{"compound": "C15 Ir2Ho", "method": "r²SCAN", "formation energy per atom [eV/atom]": -0.92}
{"compound": "ZnGeSb2", "space_group": "Pmma, #51", "method": "r2SCAN+rVV10", "mass density [g/cm3]": 5.65, "decomposition energy (negative if stable) [meV per atom]": 38, "cohesive energy [eV/atom]": 2.84, "density of states at the Fermi level [per eV per atom]": 0.08}